r²SCAN+rVV10 predicts that the etch step (*O)2SiF2 + HF(g) → (*O)SiF3 + *OH (HF breaking the Si-O back bond) on a-SiO$_{2}$ with a surface fluorine concentration of 4.1 at./nm² (Si center, neighbors before reaction F (1.56 Å), F (1.58 Å), O (1.60 Å) and O (1.61 Å), scission of the 1.61 Å bond, 1.45 nm² cell) (remark: one patch of a glass that a learned potential made; one site of one small amorphous model; the surface is metastable, as it has a lower form; charges from the smooth valence density) has a total Bader charge of the atoms that came from the gas (at the transition state) of -0.09 e and a total Bader charge of the atoms that came from the gas (with the products adsorbed) of -0.14 e.